Computed values

1. Y5Te (P4/mmm, tetragonal): DFT (r2SCAN) density of states at the Fermi level with spin-orbit coupling 0.82 per eV per atom
2. YSc3Pt2 (Pmc2_1, orthorhombic): DFT (r2SCAN) density of states at the Fermi level with spin-orbit coupling 0.93 per eV per atom, cohesion energy calculated with SO coupling 5.44 eV/atom
3. HoTl (Pm-3m): DFT (r2SCAN) density of states at the Fermi level with spin-orbit coupling 0.69 per eV per atom
4. Ti2IrZn (P4/mmm, tetragonal): DFT (r2SCAN) density of states at the Fermi level with spin-orbit coupling 0.75 per eV per atom, cohesion energy calculated with SO coupling 4.87 eV/atom